First-principles data

compound	system	functional	remark	result
amorphous HfO2 with 6.7 OH per nm²	H2O adsorbed on a full inhibitor layer of butyl(dimethylamino)dimethylsilane (bound by SiMe2(nBu)(NMe2) + H* → SiC6H15* + C2H7N; 2.5 per nm²), 1.19 nm² cell	r2SCAN+rVV10	one patch of a glass that a learned potential made	adsorption-induced dipole moment per cell, positive if its positive end points away from the surface 0.17 e Å; zero-point energy correction to the adsorption energy 0.09 eV; entropy change upon adsorption within the harmonic approximation, T = 250 °C, p = 1 bar -158 J/(mol K)
TiN(111) with F adsorbed at full coverage in the would-be N positions of the next layer	tetrakis(ethylmethylamido)hafnium adsorbed, 0.93 nm² cell	r2SCAN+rVV10	crowded by its periodic images	adsorption-induced dipole moment per cell, positive if its positive end points away from the surface 0.04 e Å; change in work function upon adsorption -0.08 eV; zero-point energy correction to the adsorption energy 0.02 eV; entropy change upon adsorption within the harmonic approximation, T = 250 °C, p = 1 bar -221 J/(mol K)
(101) surface of α-cristobalite SiO2 with 4.9 single Si-OH groups per nm²	Mo(CO)6 adsorbed, 1.63 nm² cell	r2SCAN+rVV10	-	adsorption-induced dipole moment per cell, positive if its positive end points away from the surface -0.02 e Å; zero-point energy correction to the adsorption energy 0.01 eV; entropy change upon adsorption within the harmonic approximation, T = 250 °C, p = 1 bar -167 J/(mol K)